| compound | case | method | remark | mean S–Ti bond distance between adsorbate and surface [Å] | average Bader charge on each molecule's largest adsorbed fragment [e] | dipole moment change per cell with respect to the uninhibited surface (positive end outward = positive) [e Å] |
|---|---|---|---|---|---|---|
| clean TiN(100) surface | full inhibitor layer of CF3C2H4SH (bound by CF3C2H4SH → C3H4SF3* + ½ H2), 1.78 nm² cell, 5.6 molecules per nm² | r²SCAN+rVV10 | its electronic state is in doubt; the full layer is bonded otherwise than a lone molecule | 2.61 | -0.52 | -2.96 |